DFT results

Crystal	Symmetry	Functional	Mean atomic volume [Å3/atom]
Mo2CoNi	Pmm2	r2SCAN	12.7